{"formula": "HF₂⁻-induced Ge-H bond rupture in the Ge(SiH₃)₃-H cluster of SiGe, with NH₄⁺, in water", "case": "direct reaction with 1 M pre-associated etchant without forming an adduct, 3 extra explicit solvent waters", "xc": "PBE0-D3(BJ)/SMD//B3LYP-D4", "remark": "this method missed its lab check", "Gibbs energy of the reactant complex relative to the separated reactants (25 °C) [kJ/mol]": 24.7, "Gibbs energy of the transition state relative to the separated reactants (2 Ge-F bonds form, Ge-H breaks and H transfer, 25 °C) [kJ/mol]": 136.7, "Gibbs energy of the product complex relative to the separated reactants (25 °C) [kJ/mol]": 37.5}
{"formula": "AlCl_ads → Al_ads + Cl_ads on the (100) surface of rhodium", "xc": "r2SCAN+rVV10//rev-vdW-DF2", "remark": "the same calculation in rev-vdW-DF2 missed its lab check", "activation barrier from the adsorbed reactant [eV]": 0.74, "energy of the transition state relative to the gas-phase reactant [eV]": -3.64}
{"formula": "α-aluminum(III) oxide", "case": "pair made of substitutional F on the O site and substitutional Ga on the Al site, charge 0, spin 1/2, about C1 symmetry, nucleus: O with 3 Al at 1.82 to 1.94 Å and 1 Ga at 2.21 Å, 2.21 Å from the atom with the most spin", "xc": "HSE06", "remark": "this charge is never the stable one", "principal ¹⁷O hyperfine value (smallest in size) [MHz]": -48.6, "principal ¹⁷O hyperfine value (middle in size) [MHz]": -48.7, "principal ¹⁷O hyperfine value (largest in size) [MHz]": -73.1, "core-polarization part of the isotropic ¹⁷O hyperfine coupling [MHz]": 5.72}
{"formula": "H interstitial in amorphous SnO₂", "case": "charge state -1, H bonded to two Sn atoms (1.86 and 1.92 Å), closest O 2.36 Å away from H", "xc": "r²SCAN", "remark": "a learned potential made the glass; this method's wavenumbers just missed their lab check", "highest harmonic wavenumber of H [cm-1]": 1464, "Bader charge of H [e]": -0.41}
{"formula": "amorphous In-Ga oxide (In:Ga = 3:1)", "case": "O atom (bonded to 4 In; 3.24 Å from the defect) at an O vacancy holding one H (charge +1; as H on metal; the missing O was bonded to 4 In; nearest metals In at 2.2 Å, In at 2.4 Å, In at 2.6 Å, In at 2.7 Å and Ga at 2.9 Å)", "xc": "r²SCAN", "remark": "not checked against measurements; a learned potential made the glass; without the cell's charged background, about 0.2 eV higher per unit of positive charge; with the core hole its sign may differ", "initial-state O 1s binding-energy shift (relative to its element's mean in the defect-free film) [eV]": 0.15, "initial-state O 1s binding-energy shift (relative to the same atom without the defect) [eV]": 0.07}
{"formula": "decomposition of AlH(CH₃)₂* to AlH(CH₃)* + CH₃* on F-covered Al/Rh-terminated RhAl(110) at 11.9 F/nm²", "case": "slab area 1.01 × 10⁻¹⁴ cm² per cell", "xc": "harmonic transition-state theory on optB88-vdW//rev-vdW-DF2", "remark": "the same calculation in rev-vdW-DF2 missed its lab check on clean surfaces' barriers; the surface itself rearranges; an adsorbed state may be short-lived; it may split as it lands; the layer has a lower arrangement that the search missed; may include a further rebuilding of the surface; may be too fast, as any rise to the separated fragments isn't counted", "log10 of the forward rate constant in s⁻¹ (200 °C)": 10.9, "log10 of the forward rate constant in s⁻¹ (300 °C)": 11.3, "log10 of the forward rate constant in s⁻¹ (400 °C)": 11.5}
{"formula": "hexagonal gallium mononitride", "case": "pair made of substitutional F on the N site and substitutional In on the Ga site, charge +1, spin 1/2, about Cs symmetry, nucleus: In with 3 N at 2.12 Å, part of the defect and with the most spin", "xc": "PBEsol on HSE06 geometries", "remark": "this charge is never the stable one", "quadrupole coupling eQVzz/h of ¹¹⁵In [MHz]": 269, "net spin on the atom (in its Voronoi cell) [electrons]": 0.272}
{"formula": "m-hafnium(IV) oxide", "case": "pair made of substitutional S on the O site and a vacant O site, first O site 3-coordinate by Hf, mean 2.08 Å, second O site 3-coordinate by Hf, mean 2.08 Å, spin-only moments 1 μB (charge +3) and 0 μB (charge +2), charge +2 in a higher-lying local minimum", "xc": "DD-r2SCAN", "remark": "it has rearranged away from the named sites; one charge is never the lowest (negative U); from an extrapolated curve; such barriers missed their lab check, and real ones can be far lower", "classical capture barrier from the configuration-coordinate curves (electron capture at charge +3) [eV]": 2.17}
{"formula": "CuAu-I ordered InGaAs2", "sg": "P-4m2", "case": "S on As's site next to a vacancy of In, In and Ga in alternate (001) planes (the real alloy is mostly random), charge -2, atom: As with 2 Ga at 2.45 Å and 1 In at 2.61 Å, 2.2 Å from the defect", "xc": "r2SCAN ΔSCF", "remark": "such values missed their lab check; one k-point can split like atoms by about 0.3 eV", "core-level As 3d binding-energy shift (relative to the perfect crystal) [eV]": -0.92, "initial-state part of the As 3d shift (relative to the perfect crystal) [eV]": -0.91, "final-state (screening) part of the As 3d shift (relative to the perfect crystal) [eV]": -0.01}
{"formula": "hcp-Ru STGB (101̄2)[12̄10] with Hf solute", "case": "A = 0.69 nm² per solute", "xc": "RPBE", "remark": "only its sign in r2SCAN was checked against measurements", "Rice-Wang change in the work of separation per solute atom (negative if embrittling) (solute left where the cleavage finds it) [eV]": -0.07}
{"formula": "a-SiO₂/ML-MoS₂", "case": "Mo atom (bonded to 5 S at 2.35 to 2.39 Å; 2.3 Å from the defect's centre; 3.0 Å into the monolayer MoS2 from the other interface) at an S vacancy (charge 0; 1.5 Å into the monolayer MoS2 from the interface) in a stack", "xc": "HSE06 ΔSCF on HSE06+D3(BJ) geometries", "remark": "atoms' shifts narrowly missed their lab check; one small model of the interface; includes a wider rearrangement of the stack; atoms move off their sites", "core-level Mo 3d binding-energy shift (relative to the mean line inside the monolayer MoS2 without the defect) [eV]": -0.12}
{"formula": "the aqueous reaction Br2 + Zn(OH)(SeH)(H2O)2 → ZnBr(OH)(H2O)2 + SeHBr", "case": "undissociated molecules at 1 mol/L in pure water, no explicit solvent", "xc": "LC-ωPBE-D3(BJ)/SMD//B3LYP-D4", "remark": "checked against only a few measurements", "Gibbs energy of reaction at 25 °C [kJ/mol]": -120.6}
{"formula": "H/Ge(110)", "case": "reaction H* + H* → H2(g) (recombinative desorption) at two top atoms that face each other across a trough (Ge-H and Sn-H), slab model with a 1.36 nm² lateral cell", "xc": "HSE06-D3(BJ)//r2SCAN+rVV10 with a ωB97M-V cluster correction", "remark": "r2SCAN+rVV10 missed its lab check on barriers", "activation barrier [eV]": 1.73, "reverse barrier (from the adsorbed products) [eV]": 0.04, "overall barrier (largest rise from any state to a later one, desorption included) [eV]": 1.83}
{"formula": "amorphous indium gallium zinc oxide with an atomic ratio of In:Ga:Zn = 2:1:3", "case": "In atom (bonded to 6 O; 3.61 Å from the defect) at an O vacancy (charge +2; the missing O was bonded to 1 In, 1 Ga and 2 Zn; nearest metals Zn at 2.2 Å, Ga at 2.3 Å, Zn at 2.4 Å, In at 2.6 Å and Zn at 3.4 Å)", "xc": "LAK on r2SCAN geometries", "remark": "such values missed their lab check, which had only other elements; a learned potential made the glass", "quadrupole coupling C_Q of ¹¹⁵In [MHz]": -243}
{"formula": "W(CO)₆ on the fluorinated (111) surface of bixbyite In₂O₃ carrying 3.4 bridging F atoms per nm²", "case": "not dissociated, surface concentration 0.56E14 cm-2", "xc": "RPBE-D3//r2SCAN+rVV10", "remark": "not checked against measurements", "adsorption energy (negative if bound) [eV]": -0.53}
{"formula": "non-polar orthorhombic (Pbcn) ZrO2 with N on 3.12% of the anion sites and Cl on 3.12% of the anion sites", "case": "variable-cell relaxation to zero stress, Zr₃₂O₆₀N₂Cl₂ supercell", "xc": "PBEsol", "remark": "not checked against measurements", "shortest edge of the pseudocubic cell [Å]": 5.034, "middle edge of the pseudocubic cell [Å]": 5.218, "longest edge of the pseudocubic cell [Å]": 5.668}
{"formula": "the reaction Al(CH3)* → Al* + CH3* on Al/Ru-terminated RuAl(110)", "xc": "RPBE//rev-vdW-DF2", "remark": "this method puts whole depositions too far uphill", "reaction energy (each species adsorbed separately) [eV]": 0.76}
{"formula": "Al_Si near the Si₃N₄/Al₀.₂₅Ga₀.₇₅N polar-face interfaces", "case": "1.7 Å into the amorphous Si3N4 from interface 1, the metal face, (0001), of Al0.25Ga0.75N against Si3N4, at a site bonded to 4 N, Fermi level at the VBM of Al0.25Ga0.75N, against fcc Al and Si", "xc": "r²SCAN", "remark": "one site in one model; not checked against measurements", "formation energy (charge +1) [eV]": 1.55, "formation energy (charge 0) [eV]": 1.37, "formation energy (charge -1) [eV]": 1.98}
{"formula": "C₃-back-bonded Si dangling bond near the polar-face interfaces of nitrided SiO₂ with 4H-SiC", "case": "0.7 Å into the 4H-SiC from interface 1, the Si face, (0001), of 4H-SiC against nitrided SiO2, total charge 0, reaction: Si• + HCl → Si-Cl + H", "xc": "r²SCAN", "remark": "one path at one site in one model; only H's modes are counted, with one too many at the saddle; not checked against measurements", "zero-point correction to the forward barrier (with hydrogen) [eV]": -0.083, "zero-point correction to the forward barrier (with deuterium) [eV]": -0.059, "zero-point correction to the reverse barrier (with hydrogen) [eV]": 0.069, "zero-point correction to the reverse barrier (with deuterium) [eV]": 0.049, "zero-point correction to the reaction energy (with hydrogen) [eV]": -0.152, "zero-point correction to the reaction energy (with deuterium) [eV]": -0.108}
{"formula": "zirconium(III) nitride", "sg": "Fm3̄m", "case": "S interstitial, most stable site, S replaces N and kicks it off its lattice site, S bonded to 6 Zr, displaced N off-lattice, S referenced to S₂ gas", "xc": "PBEsol on rescaled r2SCAN geometries", "remark": "not checked against measurements; the lowest interstitial has a host atom off its site, which may take a high barrier to reach; in the undisturbed crystal it would dissolve less, bind to vacancies much more strongly and perhaps move faster; the small cell strains the interstitial, raising its energy", "solution energy (without zero-point energy) [eV]": 4.60, "solution energy (with zero-point energy from r2SCAN) [eV]": 4.66}
{"formula": "amorphous ternary oxide containing gallium and zinc in a mole ratio of 2 to 1", "case": "O atom (bonded to 3 Ga and 1 Zn; 2.93 Å from the defect) at an O vacancy (charge +2; the missing O was bonded to 3 Ga; nearest metals Ga at 2.3 Å, Ga at 2.4 Å, Ga at 2.7 Å, Zn at 2.9 Å and Ga at 3.1 Å)", "xc": "r²SCAN", "remark": "not checked against measurements; a learned potential made the glass; includes a lasting rearrangement of the glass; without the cell's charged background, about 0.2 eV higher per unit of positive charge; with the core hole its sign may differ", "initial-state O 1s binding-energy shift (relative to its element's mean in the defect-free film) [eV]": 1.50, "initial-state O 1s binding-energy shift (relative to the same atom without the defect) [eV]": 0.30}
{"formula": "homogeneous gas-phase protolytic reaction between MoH₂Cl₃ and H₂ producing MoH₃Cl₂ and HCl", "xc": "PBE0-D3(BJ)//ωB97X-D3(BJ)", "remark": "the same calculation in ωB97M-V missed its lab check on transition metals' reaction enthalpies", "reaction enthalpy at 298 K [kJ/mol]": 89.8}
{"formula": "copper dialuminide", "sg": "I4/mcm", "case": "free-standing 0.8 nm thick (100) film, ordered hydrogen adsorption at 3.5 atoms/nm² on the upper face of a slab of 8 atomic planes, each side ending in Al initially 1.09 Å from the Al plane beneath", "xc": "r²SCAN", "density of states at the Fermi level (per atom of the conductor) [states/(eV atom)]": 0.338}
{"formula": "hexagonal germanium(IV) oxide", "case": "pair made of substitutional N on the O site and substitutional P on the Ge site, charge 0, C1 symmetry, local vibrational mode: the 5th highest of 7, in a phonon gap", "xc": "r²SCAN", "share of the mode's kinetic energy (on an O 1.58 Å from the defect's P, the highest in share of 3 such)": 0.33, "share of the mode's kinetic energy (on the defect's P)": 0.15, "share of the mode's kinetic energy (on the defect's N)": 0.13, "share of the mode's kinetic energy (on an O 1.58 Å from the defect's P, the 2nd highest in share of 3 such)": 0.09, "share of the mode's kinetic energy (on an O 1.58 Å from the defect's P, the 3rd highest in share of 3 such)": 0.07, "share of the mode's kinetic energy (on a Ge 1.75 Å from the defect's N)": 0.04}
{"formula": "Si dangling bond (backed by two Si and one Ge) with added OH near the interface of HfO2/SiO2 on Si0.5Ge0.5(001) strained to Si", "case": "distance into Si₀.₅Ge₀.₅ from interface 1: 0.6 Å (upper (001) face of Si₀.₅Ge₀.₅, SiO₂ overlayer)", "xc": "r²SCAN", "remark": "one site in one model; the site was built around H, so may be tight; a lower structure may be missing; its depth differs with its charge; not checked against measurements", "binding energy (positive if bound) relative to a free OH radical (charge 0 before and after) [eV]": 4.72, "binding energy (positive if bound) relative to a free OH radical (Fermi level at the VBM of Si0.5Ge0.5) [eV]": 4.72, "binding energy (positive if bound) relative to a free OH radical (Fermi level at mid-gap of Si0.5Ge0.5) [eV]": 4.60, "binding energy (positive if bound) relative to a free OH radical (Fermi level at the CBM of Si0.5Ge0.5) [eV]": 4.40}
{"formula": "α-gallium sesquioxide", "sg": "R3̄c", "case": "substitutional Ir on the Ga site", "xc": "r2SCAN with HSE06 band edges", "remark": "such peaks were too low in GaN", "emission peak if radiative (hole capture at charge 0) [eV]": 1.72}
{"formula": "extra nickel atom in amorphous SiOₓ where x = 1.5", "case": "q = 0, mean over supercells", "xc": "HSE06 on r2SCAN geometries", "remark": "not checked against measurements; the glass is a bond-switching model; an electronic state is unsure", "barrier to migrate 10 Å from its lowest site [eV]": 1.66}
{"formula": "single W adatom on the Cu_0.75Ga_0.25 top layer of Cu(111)", "xc": "r2SCAN+rVV10", "remark": "not checked against measurements; functionals disagree on its spin; the added element's arrangement is assumed", "hopping diffusion barrier in the easiest direction [eV]": 0.123, "barrier for exchange with a surface atom [eV]": 0.597}
{"formula": "gas-phase ion-pair formation e⁻ + SnMe2(CF3) → SnMe2⁺ + CF3⁻ + e⁻", "xc": "CCSD(T)//ωB97X-D3(BJ)", "remark": "not checked against measurements", "thermochemical threshold energy at 0 K [eV]": 7.71}
{"formula": "an adlayer of CN on Al/Cu-terminated η2-CuAl(001) (axes b < c < a)", "case": "1.23 nm² cell", "xc": "rev-vdW-DF2", "remark": "the surface itself rearranges; at best metastable in rev-vdW-DF2; may be far too high, as forms that rebuild the surface were set aside", "work function (8.1 per nm²) [eV]": 6.23, "mean Bader charge per adsorbate (8.1 per nm²) [e]": -0.91, "work function (10.6 per nm²) [eV]": 6.96, "mean Bader charge per adsorbate (10.6 per nm²) [e]": -0.89}
{"formula": "the gas-phase protolysis HfCl4 + CH3CH2OH → Hf(CH3CH2O)Cl3 + HCl", "xc": "PBE0-D3(BJ)//ωB97X-D3(BJ)", "remark": "the same calculation in ωB97M-V missed its lab check on transition metals' reaction enthalpies", "reaction enthalpy at 298 K [kJ/mol]": -4.3}
{"formula": "Si0.5Ge0.5(100), with OH on each dimer's Si and H on its Ge, on alternate sides of the row", "case": "band of the O-H stretch of weakly hydrogen-bonded OH bonded to Si (2 modes per cell) at the reacting site after the step O-H* + SiMe3(NMe2) → O-SiMe3* + HNMe2, 1.2 nm² cell", "xc": "PBEsol", "remark": "not checked against measurements; one random arrangement of the alloy; the product may have lower forms; rough, from few k-points", "infrared intensity (per cell, summed over both in-plane directions) [km/mol]": 1400}